Computed values

| Crystal | System | Theory | Remark | Binding energy (positive if bound) relative to a free H atom (charge 0 before and after) [eV] | Binding energy (positive if bound) relative to a free H atom (charge -1 before and after) [eV] | Binding energy (positive if bound) relative to a free H atom (Fermi level at the VBM of 4H-SiC) [eV] | Binding energy (positive if bound) relative to a free H atom (Fermi level at mid-gap of 4H-SiC) [eV] |
|---|---|---|---|---|---|---|---|
| B_C + H near the 4H-SiC/SiO2 interface (polar faces) | 4H-SiC(0001) Si-face/SiO2, interface no. 1, 6.4 Å on the semiconductor side | DFT-HSE06 | one site in one model; not checked against measurements | 2.67 | -0.19 | 2.65 | 1.73 |